First-principles data

r2SCAN-D4//ωB97X-D3(BJ) predicts that gaseous TaHF2 (name: difluorohydridotantalum) (remark: the singlet is spin-contaminated, so the true gap may differ much; a ground state's spin is unsure) has an electronic energy of the singlet state with respect to the triplet state of 0.09 eV.
B2GP-PLYP-D3(BJ)//ωB97X-D3(BJ) predicts that gaseous IrI2⁺ (triplet, cation of: iridium diiodide) (remark: the singlet is spin-contaminated, so the true gap is probably about twice this; a ground state's spin is unsure) has an electronic energy of the singlet state with respect to the triplet state of 0.04 eV.
r2SCAN-D4//ωB97X-D3(BJ) gives gaseous MoCp(allyl) (name: (allyl)(cyclopentadienyl)molybdenum) (remark: a ground state's spin is unsure) an electronic energy of the singlet state with respect to the triplet state of 0.02 eV.
ωB97M-V//ωB97X-D3(BJ) gives gaseous Ti(OEt)⁻ (triplet, anion of: ethoxotitanium) (remark: the singlet is spin-contaminated, so the true gap is probably about twice this) an electronic energy of the singlet state with respect to the triplet state of 0.40 eV.
ωB97M-V//ωB97X-D3(BJ) predicts that gaseous Nb(NtBu)Cl (name: (tert-butylimido)chloroniobium) (remark: the singlet is spin-contaminated, so the true gap is probably about twice this) has an electronic energy of the singlet state with respect to the triplet state of 0.24 eV.
ωB97M-V//ωB97X-D3(BJ) predicts that gaseous NiH(dmap) (name: (1-dimethylamino-2-propoxo)hydridonickel) (remark: the singlet is spin-contaminated, so the true gap may differ much) has an electronic energy of the singlet state with respect to the triplet state of 0.35 eV.
B2GP-PLYP-D3(BJ)//ωB97X-D3(BJ) gives gaseous WF3⁻ (triplet, anion of: tungsten trifluoride) (remark: the singlet is spin-contaminated, so the true gap is probably about twice this) an electronic energy of the singlet state with respect to the triplet state of 0.39 eV.
ωB97M-V//ωB97X-D3(BJ) predicts that gaseous Mo(NtBu)(NMe2)⁺ (triplet, cation of: (tert-butylimido)(dimethylamido)molybdenum) (remark: the singlet is spin-contaminated, so the true gap may differ much; a ground state's spin is unsure) has an electronic energy of the singlet state with respect to the triplet state of 0.26 eV.
B2GP-PLYP-D3(BJ)//ωB97X-D3(BJ) gives gaseous Se(OMe)⁺ (triplet, cation of: methoxoselenium) (remark: the singlet is spin-contaminated, so the true gap is probably about twice this) an electronic energy of the singlet state with respect to the triplet state of 0.30 eV.
ωB97M-V//ωB97X-D3(BJ) predicts that gaseous Ir(C5Me5)(CO) (name: carbonyl(pentamethylcyclopentadienyl)iridium) (remark: the singlet is spin-contaminated, so the true gap may differ much; a ground state's spin is unsure) has an electronic energy of the singlet state with respect to the triplet state of 0.10 eV.
ωB97M-V//ωB97X-D3(BJ) predicts that gaseous GeEt⁻ (triplet, anion of: ethylgermanium) (remark: the singlet is spin-contaminated, so the true gap is probably about twice this) has an electronic energy of the singlet state with respect to the triplet state of 0.20 eV.
r2SCAN-D4//ωB97X-D3(BJ) predicts that gaseous NbO(NH2) (name: amidooxoniobium) (remark: the singlet is spin-contaminated, so the true gap is probably about twice this) has an electronic energy of the singlet state with respect to the triplet state of 0.18 eV.
r2SCAN-D4//ωB97X-D3(BJ) gives gaseous CuI2⁺ (triplet, cation of: copper diiodide) (remark: the singlet is spin-contaminated, so the true gap is probably about twice this; a ground state's spin is unsure) an electronic energy of the singlet state with respect to the triplet state of 0.14 eV.
B2GP-PLYP-D3(BJ)//ωB97X-D3(BJ) predicts that gaseous WCp(CO)⁺ (triplet, cation of: carbonyl(cyclopentadienyl)tungsten) (remark: the singlet is spin-contaminated, so the true gap is probably about twice this) has an electronic energy of the singlet state with respect to the triplet state of 0.31 eV.
r2SCAN-D4//ωB97X-D3(BJ) gives gaseous NFCl⁻ (triplet, in loosely held pieces, anion of: chlorofluoronitrogen) (remark: a ground state's spin is unsure) an electronic energy of the singlet state with respect to the triplet state of 0.33 eV.
B2GP-PLYP-D3(BJ)//ωB97X-D3(BJ) gives gaseous PbCl⁻ (triplet, anion of: lead monochloride) (remark: the singlet is spin-contaminated, so the true gap is probably about twice this) an electronic energy of the singlet state with respect to the triplet state of 0.23 eV.
PBE0-D3(BJ)//ωB97X-D3(BJ) gives gaseous PdOF⁻ (triplet, anion of: fluorooxopalladium) (remark: the singlet is spin-contaminated, so the true gap is probably about twice this) an electronic energy of the singlet state with respect to the triplet state of 0.34 eV.
ωB97M-V//ωB97X-D3(BJ) gives gaseous W(NtBu) (name: (tert-butylimido)tungsten) (remark: the singlet is spin-contaminated, so the true gap is probably about twice this) an electronic energy of the singlet state with respect to the triplet state of 0.41 eV.
B2GP-PLYP-D3(BJ)//ωB97X-D3(BJ) predicts that gaseous Fe(CO)3 (name: tricarbonyliron) (remark: the singlet is spin-contaminated, so the true gap is probably about twice this; spin-contaminated) has an electronic energy of the singlet state with respect to the triplet state of 0.43 eV.
PBE0-D3(BJ)//ωB97X-D3(BJ) gives gaseous IrHCl2 (name: dichlorohydridoiridium) (remark: the singlet is spin-contaminated, so the true gap is probably about twice this) an electronic energy of the singlet state with respect to the triplet state of 0.22 eV.
r2SCAN-D4//ωB97X-D3(BJ) predicts that gaseous WCl5(SMe2)⁻ (triplet, anion of: pentachloro(dimethyl sulfide)tungsten) (remark: the singlet is spin-contaminated, so the true gap is probably about twice this) has an electronic energy of the singlet state with respect to the triplet state of 0.31 eV.
ωB97M-V//ωB97X-D3(BJ) predicts that gaseous Ta(OMe) (name: methoxotantalum) (remark: the singlet is spin-contaminated, so the true gap is probably about twice this) has an electronic energy of the singlet state with respect to the triplet state of 0.37 eV.
B2GP-PLYP-D3(BJ)//ωB97X-D3(BJ) gives gaseous V(NH2)2⁺ (triplet, cation of: diamidovanadium) (remark: the singlet is spin-contaminated, so the true gap is probably about twice this) an electronic energy of the singlet state with respect to the triplet state of 0.52 eV.
r2SCAN-D4//ωB97X-D3(BJ) predicts that gaseous Sn(tBu)⁻ (triplet, anion of: (tert-butyl)tin) (remark: the singlet is spin-contaminated, so the true gap is probably about twice this) has an electronic energy of the singlet state with respect to the triplet state of 0.20 eV.
ωB97M-V//ωB97X-D3(BJ) predicts that gaseous ZrBr⁻ (triplet, anion of: zirconium monobromide) (remark: the singlet is spin-contaminated, so the true gap is probably about twice this) has an electronic energy of the singlet state with respect to the triplet state of 0.29 eV.
PBE0-D3(BJ)//ωB97X-D3(BJ) predicts that gaseous RuEt⁺ (triplet, rearranged, cation of: ethylruthenium) (remark: the singlet is spin-contaminated, so the true gap is probably about twice this) has an electronic energy of the singlet state with respect to the triplet state of 0.40 eV.
ωB97M-V//ωB97X-D3(BJ) predicts that gaseous IrF2(OH) (name: difluoro(hydroxo)iridium) has an electronic energy of the singlet state with respect to the triplet state of 0.15 eV.
PBE0-D3(BJ)//ωB97X-D3(BJ) predicts that gaseous Nb(NtBu)H2⁺ (triplet, rearranged, cation of: (tert-butylimido)dihydridoniobium) (remark: a ground state's spin is unsure) has an electronic energy of the singlet state with respect to the triplet state of 0.21 eV.
r2SCAN-D4//ωB97X-D3(BJ) gives gaseous TiF2(NH3) (name: amminedifluorotitanium) (remark: the singlet is spin-contaminated, so the true gap is probably about twice this) an electronic energy of the singlet state with respect to the triplet state of 0.31 eV.
r2SCAN-D4//ωB97X-D3(BJ) predicts that gaseous B(CF3)2⁻ (triplet, anion of: bis(trifluoromethyl)boron) (remark: a ground state's spin is unsure) has an electronic energy of the singlet state with respect to the triplet state of 0.16 eV.
r2SCAN-D4//ωB97X-D3(BJ) gives gaseous MoO(OH)⁺ (triplet, cation of: hydroxooxomolybdenum) (remark: the singlet is spin-contaminated, so the true gap is probably about twice this) an electronic energy of the singlet state with respect to the triplet state of 0.15 eV.
ωB97M-V//ωB97X-D3(BJ) predicts that gaseous IrCl4⁻ (triplet, anion of: iridium tetrachloride) (remark: the singlet is spin-contaminated, so the true gap is probably about twice this) has an electronic energy of the singlet state with respect to the triplet state of 0.30 eV.